Within r²SCAN, Ag10FeCu5 (space group P4mm) (middle pair) is found to have a shortest Fe···Fe pair distance d_min of 4.075 Å.

Within GGA-PBEsol, orthorhombic Mn7FeAl8 (space group Cmmm) (dopant pair: middle) is found to have a shortest Fe···Fe pair distance d_min of 4.028 Å.